First-principles data

| Compound | Symmetry | Functional | Result |
|---|---|---|---|
| Au8SeF6 | R-3 | r2SCAN meta-GGA | density of states within about 0.4 eV of the Fermi level 0.288 states/eV per atom |
| BaAlInSe2Te2 | Ama2 | PET-MAD-S 1.6 (machine-learned potential) | transverse speed of sound in a polycrystal 1.633 km/s; elastic Debye temperature 166.6 K |